Computed values

When monoclinic La6P5S [No. 12] is calculated with HSE06 hybrid DFT (remark: doubtful: it includes the strain energy of another functional's geometry), the formation energy is -1.94 eV per atom.